DFT results

InTlF3(110) slab (space group No. 12), 16.7 Å thick film; vdW-DF-cx (remark: doubtful: it includes the strain energy of another functional's geometry); surface energy per unit area 0.34 J/m^2
SnNbTi2 (space group No. 131), Hf substitutional on Nb (HfNb), 1-in-8 replacement; r²SCAN+SOC; electronic density of states near the Fermi level (within about 0.4 eV) 1.302 states/eV per atom
MoTaO4 (space group No. 65); DFT (PBEsol); formation energy from the elements -2.28 eV per atom
Ga2In2BAs5 (space group No. 160), Si substitutional on As (SiAs) (next to 1 Ga and 3 In), 20% Si doping; OFR2; electronic density of states near the Fermi level (within about 0.4 eV) 0.162 states/eV per atom